* ZnInGaO4 (R3m), Hf on Zn's site, ordered model, charge +2: r²SCAN smallest eigenvalue of the on-site force-constant matrix of Hf 30.0 eV/Å², on-site force constant of Hf along the intermediate principal axis 32.6 eV/Å², on-site force constant of Hf along the stiffest direction 32.6 eV/Å²
* P substituting for Sc at the Σ3 (112)[1-10] symmetric tilt grain boundary in L12 Al3Sc, number of solute atoms per unit GB area = 0.61 nm⁻²: GGA-PBEsol (remark: not checked against measurements) segregation energy at the most favourable site relative to the corresponding bulk Al3Sc site, negative if bound -1.98 eV
* (0001) face of bare ruthenium, ordered monolayer of the thiol C12H26S (R-SH → RS* + ½ H2, R = dodecyl), 4.54 molecules/nm², 2 per cell: rev-vdW-DF2 (remark: this kind of calculation missed its lab check; such tilts were far too large) mean θ_tilt (tail axis to surface normal) 39.5 deg
* rearranged form of fluorinated β-Ga2O3(010), with terminal F and bridging F, after replacing 4.4 O per nm² by 2 F each, 1.37 nm² supercell: rev-vdW-DF2//r²SCAN+rVV10 (remark: a rebuilt layer, which a real surface needn't reach) vacuum level shift relative to the unmodified surface, referenced to the electrostatic potential deep in the slab 0.21 eV
* gaseous Ta(OEt)4, name: tetraethoxotantalum: B2GP-PLYP-D3(BJ)//ωB97X-D3(BJ) (remark: not checked against measurements) VIE 5.98 eV, IE_ad 4.10 eV, electron affinity at the fixed neutral geometry 0.18 eV, EA_ad 0.71 eV, E(neutral) − E(anion) at the anion's equilibrium geometry 1.10 eV
* gas-phase dissociative electron attachment e⁻ + SeMe2 → SeMe + CH3⁻: ωB97M-V//ωB97X-D3(BJ) (remark: not checked against measurements) 0 K thermochemical threshold energy 2.54 eV
* pentamolybdenum trisilicide (Mo5Si3) (I4/mcm), paired Mo and Si vacancies: RPBE + transition-state theory with r²SCAN vibrations (remark: the same calculation in r2SCAN missed its lab check on diffusion in compounds; a lower path may exist) lg D of the defect itself, ⊥ c, 300 °C, D in cm² s⁻¹ -26.2
* O_N in the TiN(001)/a-Ta2O5/TiN(001) stack with 5.2 excess O per nm², at interface 1 in the electrode's terminating plane, bound to 5 Ti, defect density 8.6×10¹³ per cm²: LAK (remark: one site in one model) Q_Bader(O) -1.38 e
* gas-phase dissociation W(iPr)F5⁺ (in loosely held pieces) → WF5⁺ + iPr: ωB97M-V//ωB97X-D3(BJ) (remark: not checked against measurements; DFT may falsely share the charge between the ion's pieces) ΔE of dissociation at 0 K 2.39 eV
* amorphous Ga-Zn mixed oxide with a molar Ga-to-Zn ratio of 1:1, Zn atom (neighbours O at 1.93, 2.00 and 2.02 Å; H at 1.96 Å; nearest metal Ga at 2.92 Å; 1.96 Å from the defect) at an O vacancy holding one H (charge 0; as H on metal; the missing O was bonded to 2 Ga and 1 Zn; nearest metals Ga at 1.8 Å, Zn at 2.0 Å, Ga at 2.9 Å, Zn at 3.0 Å and Zn at 3.1 Å): HSE06 on r²SCAN geometries (remark: a learned potential made the glass; this form is never the stable one in HSE06) s-channel spin population in the atom's projector augmented-wave sphere 0.020 electrons, p component of the local spin magnetization in the PAW sphere 0.018 electrons, atomic d spin population ρ_d within the PAW radius 0.018 electrons
* bond-breaking attack of water aided by F⁻ on the Si–Si bond of the Si model cluster Si(SiH3)(OH)2-SiH3 in aqueous solution, associative pathway, 3 additional explicit waters, etchant concentration 1 mol/L: ωB97M-V/SMD//B3LYP-D4 (remark: this method missed its lab check) ΔE_elec of the product complex vs. separated reactants -160.7 kJ/mol
* 2H-aluminum nitride, Cr_i center: DD-RSH-CAM (remark: a lower state may be missing; less sure for a partly filled d or f shell; this method missed its lab check) (0/−2) charge transition level above the VBM 5.94 eV, (0/−2) charge transition level below the CBM 0.46 eV
* gas-phase dissociative electron attachment e⁻ + MoCp2Me → MoCpMe + Cp⁻: PBE0-D3(BJ)//ωB97X-D3(BJ) (remark: not checked against measurements) 0 K thermochemical threshold energy 2.33 eV
* dissociation of adsorbed CH2CNHCH into adsorbed CH2CNHC and H on Co(0001): harmonic transition-state theory on r²SCAN+rVV10//rev-vdW-DF2 (remark: the same calculation in rev-vdW-DF2 missed its lab check on barriers) 200 °C forward rate constant, log10(k/s⁻¹) 5.6, 300 °C forward rate constant, log10(k/s⁻¹) 6.9, 400 °C forward rate constant, log10(k/s⁻¹) 7.8, log10 of the backward rate constant in site⁻¹ s⁻¹ at 300 °C and unit coverages 7.9
* *CH2NCHC(CH2)O + *O → *CH2C(O)CHNCH + *OH on Cu(111): rev-vdW-DF2 breaking C-H bond distance at the TS 1.45 Å, TS H···O distance (bond formation) 1.22 Å, imaginary frequency of the transition state (magnitude, rigid slab) 1428 cm-1, net atomic Bader charges summed over the adsorbate in the transition state -1.75 e, zero-point energy contribution to the forward activation barrier -0.17 eV
* Ta (Im-3m), in tension along [221], other stresses relaxed: GGA-PBEsol (remark: the same calculation in r2SCAN missed its lab check; in r2SCAN an instability sets in before the peak) ideal tensile strength σ_ideal at the first Cauchy stress maximum 27.5 GPa
* aqueous conversion of [WO2Cl2(OH)(H2O)]⁻ (distorted octahedral, singlet) to [WO2Cl2(OH)]⁻ (square pyramidal, singlet), water in the balanced reaction taken as liquid: PBE0-D3(BJ)/SMD//B3LYP-D4 with no outer waters (remark: not checked against measurements) standard Gibbs energy change at 25 °C 1.1 kJ/mol
* Si44N62H26 model of a-SiN:H with 20% hydrogen content, reaction Si-N + H2 → Si-H + H-N of one molecule with one Si-N bond, attack on Si bonded to 4 N, cleaving one typical 1.8 Å bond to N that links 3 Si, at 113° and 140° to that bond: rev-vdW-DF2 on r²SCAN+rVV10 geometries (remark: barely checked against measurements; the glass is a bond-switching model; probably about 0.2 eV too low, to judge by coupled cluster on molecules) transition state energy E_TS (referenced to the free gas and pristine glass) 2.53 eV, activation energy E_a from the lowest-energy pre-reaction state at the bond 2.43 eV
* gas-phase dissociation SnMe3(tBu)⁺ → SnMe3 + tBu⁺: ωB97M-V//ωB97X-D3(BJ) (remark: not checked against measurements) ΔE of dissociation at 0 K 1.63 eV
* Mg-Hf co-doped wurtzite AlN with 8.33% Mg and 8.33% Hf on the cation sites, (0001) film, 0% epitaxial strain, one Al40Mg4Hf4N48 SQS supercell: r²SCAN+rVV10 (remark: not checked against measurements) a-axis lattice constant 3.171 Å, unit-cell dimension along the c axis 4.999 Å
* Si(110), with one H on each top Si atom, then modified (added H: 4.8 per nm²), recoil ejection of SiH3 from the surface, individual trajectory after a 4.104 eV surface-normal kick toward the vacuum on SiH3 as a whole, linked to the slab by 1 Si–Si bond, its Si located 0.97 Å below the uppermost atom, 1.25 nm² cell at 0 K: r²SCAN molecular dynamics maximum attractive force on the departing SiH3 1.97 eV/Å, SiH3 displacement along the outward normal at peak force 0.87 Å, polar angle of the SiH3 flight direction upon escape from the surface 36 deg, tangential translational energy of the SiH3 fragment as it breaks free of the surface 0.15 eV, rotational and vibrational kinetic energy of SiH3 on leaving the surface 0.00 eV, slab kinetic energy at the moment of SiH3 escape 0.36 eV
* hcp Ti(0001) / Si-terminated fluorite CoSi2(111) junction, stacking from bottom to top, 12:7 coincidence cell, strain ≤ 1.1%, close-packed rows rotated by 11° from one crystal to the next: PBEsol + Landauer transport (remark: the same calculation in r2SCAN missed its lab check on sharp joins of pure metals; an idealized interface; may not be converged; its magnetic state is unsure) Sharvin-corrected specific resistance 2.62 fΩ m², mean reflection coefficient for electrons arriving from the bottom Ti layer 64.4 %, mean backscattering probability for electrons from the upper CoSi2 68.9 %, ballistic Landauer conductance per unit area 0.2542 ×10¹⁵ S/m²
* Pt4Na3Ge4 (I-43m), r2SCAN-relaxed structure: PBEsol + Boltzmann transport with a constant mean free path (remark: the same calculation in r2SCAN missed its lab check) apparent carrier density 1/(e·abs(⟨R_H⟩)) at 295 K 3.25 ×10²² cm⁻³, Hall mobility per nm of mean free path at 295 K 0.775 cm2/V·s
* reaction Ru(chd)(CO)3* → Ru(chd)(CO)2* + CO* on Ru/Si-terminated CsCl-type RuSi(110), chd: 1,3-cyclohexadiene: harmonic transition-state theory on optB88-vdW//rev-vdW-DF2 (remark: the same calculation in rev-vdW-DF2 missed its lab check on barriers; DFT didn't follow the whole path; the saddle is mainly another motion than the bond's breaking) 200 °C forward rate constant, log10(k/s⁻¹) 9.3, 300 °C forward rate constant, log10(k/s⁻¹) 9.7, 400 °C forward rate constant, log10(k/s⁻¹) 10.0, log10 of the backward rate constant in site⁻¹ s⁻¹ at 300 °C and unit coverages -8.6, log10 of the probability of reaction per surface impingement from the gas at 300 °C -1.7
* polar Pca2₁ phase of Hf0.5Zr0.5O2 with 6.25 cat.% Y and compensating vacancies on 1.56% of O sites, biaxially strained (-3%) (111) film, single Hf15Zr15Y2O63 SQS, coherent polarization reversal, O-crossing path through Pbcm (cation planes traversed): r²SCAN+rVV10 (remark: this method missed its lab check; real films switch at far lower fields) forward intrinsic coercive field (maximum-slope estimate from the switching path) 14.2 MV/cm, backward intrinsic coercive field (maximum-slope estimate from the switching path) 13.4 MV/cm
* a-Si3N4 with 4.3 NH2/nm² and 4.3 NH/nm², reaction N-H* + Ru(tmm)(CO)3 → N-Ru(CO)3(tmm·H)* (Ru(tmm)(CO)3 = tricarbonyl(trimethylenemethane)ruthenium) at a full inhibitor layer of butylamine (bound by BuNH2 → C4H11N*; 1.7 per nm²), less one molecule per cell,, A = 1.16 nm², P = 10 Pa: transition-state theory on r²SCAN+rVV10 (remark: not checked against measurements; a lower path may exist; from a constrained structure, not a true saddle; its edge-sharing tetrahedra may be unusually reactive; one patch of a glass that a learned potential made; the product can fall back, so it assumes a further step that takes 1 s; the slab has a lower form; the true top may be higher; with estimated vibrations) log10 of net reaction events per site per second at 150 °C, disregarding competing reactions -12.5, log10 of net reaction events per site per second at 250 °C, disregarding competing reactions -12.7, log10 of net reaction events per site per second at 350 °C, disregarding competing reactions -12.8
* amorphous Ga-Zn mixed oxide with a molar Ga-to-Zn ratio of 2:1, Zn atom (bonded to 4 O; 2.45 Å from the defect) at interstitial H (charge +1; as a hydroxyl; nearest metals Ga at 2.4 Å, Zn at 2.5 Å, Ga at 2.7 Å, Ga at 2.8 Å and Zn at 2.8 Å): HSE06 on r²SCAN geometries (remark: such values missed their lab check; a learned potential made the glass) QCC C_Q for Zn-67 19.9 MHz
* titanium monosilicide (TiSi) (Pnma), H bound to the Si vacancy: r²SCAN+rVV10 on rescaled r²SCAN geometries (remark: not checked against measurements) base-10 logarithm of the number of vacancies per host atom needed to bind half of the hydrogen atoms at 100 °C -16.1, base-10 logarithm of the number of vacancies per host atom needed to bind half of the hydrogen atoms at 400 °C -9.1, base-10 logarithm of the number of vacancies per host atom needed to bind half of the hydrogen atoms at 800 °C -5.8
* monoclinic zirconia, V_O center, charge -1, spin 1/2, on the O site with 4 Zr at a mean 2.21 Å, about C1 symmetry, nucleus: Zr with 6 O at 2.03 to 2.32 Å, 3.31 Å from the atom with the most spin: r²SCAN on HSE06 geometries (remark: hardly checked against measurements for such a metal; much of the isotropic part may be the PAW potential's error; the isotropic part is numerically unsure by about 3 MHz; the orbital term is left out, and may be large; the isotropic part lacks core polarization; in a test radical the isotropic part was over 25% off the all-electron value) ⁹¹Zr Fermi contact term A_iso 10.4 MHz
* dissociation of adsorbed CH3CN into adsorbed CH2CN and H on Ni(111): harmonic transition-state theory on optB88-vdW//rev-vdW-DF2 (remark: the same calculation in rev-vdW-DF2 missed its lab check on barriers) 200 °C forward rate constant, log10(k/s⁻¹) 3.5, 300 °C forward rate constant, log10(k/s⁻¹) 5.1, 400 °C forward rate constant, log10(k/s⁻¹) 6.3, log10 of the backward rate constant in site⁻¹ s⁻¹ at 300 °C and unit coverages 7.6, log10 of the probability of reaction per surface impingement from the gas at 300 °C -0.1
* aqueous-phase HCl attack cleaving the Nb–N linkage of the NbO(OH)2-NHNbO(OH)2 cluster representing an oxidized niobium nitride surface, 3 extra explicit H2O, [preassociated etchant] = 1 M, via initial coordination of the entering group to the metal: PBE0-D3(BJ)/SMD//B3LYP-D4 (remark: this method missed its lab check; includes the metal's uptake of water; the metal may hold too few waters; forms with a further bridge, which can be much lower, were left out) ΔG_RC relative to isolated reactants (T = 25 °C) -63.0 kJ/mol, ΔG‡(TS1) vs. separated reactants (Nb–Cl formation, 25 °C) -39.6 kJ/mol, ΔG of the intermediate vs. separated reactants (bond intact, new ligand other than H2O on the metal, 25 °C) -68.1 kJ/mol, ΔG_PC relative to isolated reactants (T = 25 °C) -110.6 kJ/mol
* germanium (Ge) (Fd-3m), shear plane (110), shear direction [001], remaining stresses zero: r²SCAN relative volume change at 1.4% shear strain 0.0 %, relative volume change at 3.5% shear strain 0.0 %, relative volume change at 7% shear strain 0.3 %, relative volume change at 10.5% shear strain 0.5 %, relative volume change at 14% shear strain 0.8 %, relative volume change at 17.5% shear strain 1.3 %